Calculated properties

| formula | symmetry | system | theory | result | experimental value |
|---|---|---|---|---|---|
| Cu2KRbC4 | P-4m2, tetragonal | at p = 6 GPa | LDA | calculated smallest direct gap 1.448 eV | - |
| Sc2Se3 | Fddd, orthorhombic | (001) plane strained biaxially by +1% | optB88-vdW | calculated smallest direct gap 0.656 eV | unstrained Sc2Se3 (Fddd): band gap = 2.13 eV |
| Zn6HgCd3S10 | Pm, monoclinic | - | HSE06 | calculated smallest direct gap 2.177 eV | - |
| Ag2AlGaSSe3 | P1 | - | evGW0@r2SCAN | calculated smallest direct gap 2.257 eV | - |
| Zn5MgS4Se2 | P3m1, trigonal | at p = 3 GPa | HSE06 | calculated smallest direct gap 2.892 eV; hole mass (harmonic mean over directions) 0.456 m_e | - |
| ScN | P-6m2, hexagonal | - | MS2 | calculated smallest direct gap 0.167 eV | ScN (rock-salt, Fm-3m): smallest direct gap = 2.1 eV |
| Ag2La2CaSrSe6 | Pm, monoclinic | - | r2SCAN0 | calculated smallest direct gap 2.972 eV | - |
| Sc2SiO5 | Pnma, orthorhombic | - | PBEsol | calculated smallest direct gap 4.290 eV | - |
| ScHSSe | Cmc21 | +2% biaxial strain in the (010) plane | LDA | calculated smallest direct gap 1.298 eV | - |
| LaAgTiO4 | P4/nmm | at 9 GPa | HSE06 | calculated smallest direct gap 3.947 eV | - |
| Ca2SrBaSe8 | P422, tetragonal | lattice fixed to that of BaSrCa2Te8 | HSE06 | calculated smallest direct gap 2.209 eV; hole mass (harmonic mean over directions) 0.548 m_e | - |
| Ag2CaBaAs2 | P-3m1, trigonal | uniaxial [11-20] strain of -0.75% | r2SCAN0 | calculated smallest direct gap 1.410 eV | - |